First-principles data

amorphous SiO2 with a methylated surface, used as a model of SiOCH, having 2.8 Si-CH3 and 1.4 OH per square nanometer, reaction O-H* + Ru(EtCp)2 → O-Ru(EtCp)* + EtCpH (Ru(EtCp)2 = bis(ethylcyclopentadienyl)ruthenium) at a full inhibitor layer of bis(dimethylamino)dimethylsilane (bound by SiMe2(NMe2)2 + H* → SiC4H12N* + C2H7N; 0.7 per nm²), 1.45 nm² cell, gas at 10 Pa / transition-state theory on HSE06-D3(BJ)//r2SCAN+rVV10 (remark: not checked against measurements; one patch of a glass that a learned potential made; the slab may have a lower form; with estimated vibrations) / Arrhenius activation energy of desorption of the gaseous product (250 °C): 1.18 eV / log10 of the rate constant of desorption of the gaseous product in s⁻¹ (250 °C): 7.8